Computed values

When AcNaCl4 (I41/a, #88) is calculated with DFT (PBE), the volume is 29.5 Å³/atom.

We ran r²SCAN+U on CoSr3O5 (R3m, #160) and found that its largest atomic moment is 2.94 μB, its magnetisation is 0.00 T and its lead of parallel spins over the best other order is -3 meV per magnetic atom.

When Cu2CaO3 (Cmmm, #65) is calculated with DFT (r2SCAN), the net moment is 0.00 μB/atom.

When MnAgO4 (Imma, #74) is calculated with DFT (r2SCAN), the energy of formation is -0.97 eV/atom.

We ran DFT (r2SCAN) on VMnF6 (P21/c, #14) and found that its volume is 13.3 Å³/atom.

When stannite SnCdCu2Se4 is calculated with DFT (PBE), the net moment is 0.00 μB/atom.

We ran r²SCAN+rVV10 on Eu3IBrF4 (I4mm, #107) (remark: the magnetic order is undecided) and found that its largest atomic moment is 6.78 μB, its magnetisation is 1.30 T and its lead of parallel spins over the best other order is 0.0 meV per magnetic atom.

When FeMn2Cr5 (P4/mmm, #123) is calculated with DFT (r2SCAN), the theoretical band gap is 0.00 eV.

When SnMnTl2Se4 (I-42m, #121) is calculated with r²SCAN+rVV10, the net moment is 0.00 μB/atom.

We ran DD-r²SCANH with spin-orbit coupling on LuBr3 (R-3, #148) and found that its theoretical band gap is 6.24 eV.

When RbXeBr3 (P213) is calculated with r²SCAN+rVV10, the volume is 42.0 Å³/atom.

We ran DFT (PBE) on Mn5Ni2O12 (P-1, #2) and found that its energy of formation is -1.46 eV/atom.